Simulation summary

crystal; symmetry; system; theory; remark; result
Sc2Al3Ge2; -; (100) film, about 10 Å thick (on the ordered crystal's own axes); DFT (PBEsol); -; theoretical band gap Eg 0.00 eV
Ga2In2N3As; P3m1, no. 156; -; HSE06 hybrid DFT; -; electronic density of states near the Fermi level (within about 0.4 eV) 0.054 states/eV per atom
intermetallic Ba2Au6ZnGa; R-3m, no. 166; Si atom occupying a Ga lattice site (SiGa), 1-in-4 replacement; PET-MAD-S 1.6 (machine-learned potential); -; substitutional energy 0.13 eV
SiSn; P-3m1, no. 164; (10-10) face, 7.3 Å slab, dangling bonds saturated with H; HSE06 hybrid DFT; -; "theoretical smallest valence-to-conduction band gap at the same k-point 1.712 eV; surface formation energy with respect to the bulk and H2 molecules 0.232 J/m2"
magnesium zinc telluride MgZn2Te3; Cc, no. 9; (010) face, film thickness 13.2 Å; HSE06 hybrid DFT; -; "mean nearest-neighbour (NN) spacing 2.652 Å; vertical distance between the film's topmost and bottommost nuclei 11.45 Å; min. internuclear distance 2.588 Å"
sodium thallium oxide NaTlO2; I41/amd, no. 141; (101) face, film thickness 4.3 Å; SevenNet-l3i5+D3(BJ) (machine-learned potential); -; E_surf 0.73 J/m2
TaAs2; I4/mmm; (001) surface, 8.5 Å film; HSE06 hybrid DFT; -; theoretical band gap Eg 0.00 eV
iron nickel boride Fe3NiB2; Fmm2, no. 42; -; PET-OMat-S (machine-learned potential); -; mean atomic volume 9.0 A^3/atom
intermetallic La3Zn2Al; P4/mmm, no. 123; (110) face, film thickness 5.2 Å; DFT (PBEsol); -; work function 2.91 eV
intermetallic TmZnSn2; P4/nmm, no. 129; -; HSE06 hybrid DFT; -; "electronic density of states near the Fermi level (within about 0.2 eV) 0.422 states/eV per atom; spin polarization around the Fermi energy -11.60 %; maximum local spin moment 1.136 Bohr magnetons"
MgCaSrAsSb; Cmc21, no. 36; (100) face, film thickness 9.0 Å; DFT-LDA; -; EA 3.34 eV
indium gallium phosphide In3GaP4; I-42m, no. 121; neutral interstitial Cu atom (Cu_i), 32-atom simulation cell, with respect to the elemental phases; DFT (PBEsol); -; formation energy 1.62 eV
KCaBiI6; P312; (11-20) surface, 15.8 Å film; DFT (PBEsol); -; E_vac − E_VBM 6.24 eV
CsCl-type AlPd; -; Cd atom occupying an Al lattice site (CdAl), 1-in-16 replacement; r2SCAN+rVV10; doubtful: it includes the strain energy of another functional's geometry; substitutional energy 0.98 eV
silver germanide Ag8Ge; I4/mmm, no. 139; (100) face, film thickness 12.9 Å; DFT-LDA; doubtful: it includes the strain energy of another functional's geometry; E_surf 1.28 J/m2
Hf2ZrIn3; Cmmm; (010) surface, 6.6 Å film; HSE06 hybrid DFT; -; theoretical band gap Eg 0.00 eV
magnesium silicide Mg2Si; Pnma, no. 62; -; HISS; -; electronic density of states near the Fermi level (within about 0.4 eV) 0.114 states/eV per atom
ilmenite-type ZnTiO3; R-3; (10-11) surface, 16.7 Å film; HISS; doubtful: it includes the strain energy of another functional's geometry; E_surf 1.23 J/m2
Zr3In2Al; P4/mmm; Tl substituting for Al, 1 in 4; N12; -; electronic density of states near the Fermi level (within about 0.4 eV) 0.705 states/eV per atom
intermetallic Nb2Pt9Al; P4/mmm, no. 123; -; HSE06 hybrid DFT; -; electronic density of states near the Fermi level (within about 0.4 eV) 0.532 states/eV per atom
nickel hafnium arsenide NiHfAs2; -; (001)-oriented slab, slab thickness of about 13 Å, indexed in the ordered cell, As atoms nearest the surface replaced with Sb; SCAN+rVV10; -; electronic density of states near the Fermi level (within about 0.2 eV) 0.395 states/eV per atom
MgScGaSe4; P222; -; HSE06 hybrid DFT; -; "density ρ 3.906 g/cm^3; mean nearest-neighbour (NN) spacing 2.471 Å; lattice parameter a 5.390 Å; b lattice parameter 5.981 Å; unit-cell edge length c 5.997 Å; average nearest-neighbor distance around Sc (CN = 4) 2.584 Å"
Ca3Au4Sn; R-3m; Pt substituting for Au (14-fold site), 1 in 16; PET-OMat-S (machine-learned potential); -; substitutional energy -0.04 eV
ferropseudobrookite (Ti2FeO5); -; (001) face, film thickness 5.0 Å; r2SCAN+rVV10; -; E_vac − E_VBM 4.06 eV
Al2Ga3B3P8; P222, no. 16; neutral antisite B on the Al sublattice (BAl), 32-atom simulation cell, with respect to the elemental phases; DFT (PBEsol); -; formation energy 0.71 eV
PtCu2Al2; P3m1; neutral Cu-on-Al antisite (9-fold site), 30-atom cell; r2SCAN+SOC; -; electronic density of states near the Fermi level (within about 0.4 eV) 0.339 states/eV per atom
Ag5Sn; Cmmm; -; WC; -; formation energy -0.02 eV per atom
Co2Ag3Cu3; R-3m; -; EAM (force field); -; "Voigt–Reuss–Hill shear modulus 37.91 GPa; E_VRH 103.7 GPa; elastic constant C11 193.4 GPa; elastic constant C12 101.7 GPa; elastic constant C13 92.09 GPa; elastic constant C33 214.0 GPa"
iridium mercury oxide Ir2HgO6; P-31m, no. 162; neutral vacancy on the O sublattice (VO), 27-atom supercell; r2SCAN meta-GGA; doubtful: two programs disagree under PBEsol; total spin magnetic moment of the cell 4.129 Bohr magnetons
GaAgMgCaSe4; I-4, no. 82; -; MS2; doubtful: it includes the strain energy of another functional's geometry; energy relative to the composition-weighted average of Mg2AgGaSe4 and Ca2AgGaSe4 in their I-42m forms -1.593 meV/atom
Ti; C2/m, no. 12; -; optB88-vdW; -; electronic density of states near the Fermi level (within about 0.4 eV) 1.473 states/eV per atom
intermetallic Ti3Mo3Al2; R32, no. 155; (10-10) face, film thickness 6.1 Å; DFT (PBEsol); -; E_surf 2.45 J/m2